Q: What does r²SCAN, with a whole hole give for Sc2S3 (space group R-3c) (element: S, hole: whole)?
A: The first inflection point of the S K-edge with a full core hole is 2470.2 eV, the energy of the first absorption maximum at the sulfur K edge in the full-core-hole (FCH) approximation is 2472.6 eV, the X-ray absorption cross section at the first maximum of the sulfur K edge in the full-core-hole approximation is 0.117 Mb and the position of the sulfur K-edge absorption maximum in the full core-hole (FCH) approximation is 2477.6 eV.

Q: What does r²SCAN, with a whole hole give for wurtzite HgS (element: S, hole: whole)?
A: The first inflection point of the S K-edge with a full core hole is 2470.4 eV, the energy of the first absorption maximum at the sulfur K edge in the full-core-hole (FCH) approximation is 2471.0 eV, the X-ray absorption cross section at the first maximum of the sulfur K edge in the full-core-hole approximation is 0.179 Mb and the position of the sulfur K-edge absorption maximum in the full core-hole (FCH) approximation is 2471.0 eV.